Computed values

C-doped Σ9 (114)[1-10] symmetric tilt grain boundary in bcc W, interstitial, 2.35 solute atoms per nm² by r2SCAN => shortest carbon-tungsten distance 2.19 Å, Q$_{Bader}$ of solute C -1.64 e, GB expansion along the plane normal, referenced to the clean GB 0.05 Å